Mg₃HgSe₄ (#215)
functional: r2SCAN+rVV10
ρ: 4.58 g cm⁻³
decomposition energy ΔE_d (compound minus competing phases): 31 meV atom⁻¹
energy of cohesion: 3.26 eV per atom